reaction N2H4* → NH2NH* + H* on Mo(110) with 1.1 toluene per nm² preadsorbed, A = 1.75 nm² by harmonic transition-state theory on optB88-vdW//rev-vdW-DF2 (remark: the same calculation in rev-vdW-DF2 missed its lab check on clean surfaces' barriers; any barrier to entering the layer is left out) => decadic logarithm of the reactive sticking coefficient at 300 °C in the absence of blocking by the layer 0.0
adsorbed N2H4 → adsorbed NH2NH + adsorbed H on Ru(10-15) bearing 2.4 Me-amd ligands per nm², 1.69 nm² cell, Me-amd: N,N'-dimethylacetamidinate by harmonic transition-state theory on rev-vdW-DF2 (remark: this method missed its lab check on clean surfaces' barriers; the barrier may be too high, as the path starts above the reactants' lowest state; any barrier to entering the layer is left out) => decadic logarithm of the reactive sticking coefficient at 300 °C in the absence of blocking by the layer 0.0